## MnYSi (space group No. 129)
DFT (PBEsol) results
density of states within about 0.2 eV of the Fermi energy: 0.807 states/eV per atom
DOS spin polarization near E_F: -38.84 %
maximum local spin moment: 1.945 μ_B